DFT results

compound  symmetry  theory  remark  ΔE_mix vs. P3m1 Si4Ge3Sn and P3m1 Si4C3Sn [meV/atom]
trigonal Si4Ge2CSn  P3m1, No. 156  rSCAN  doubtful: it includes the strain energy of another functional's geometry  256.8